* Cs2Cd2F7 in C2/m: HSE06 calculated Eg (direct) 0.25 eV
* C12H14Br2N2O4Zn in P-1: HSE06 calculated Eg (direct) 4.20 eV, calculated band-gap energy (incl. SOC) 4.20 eV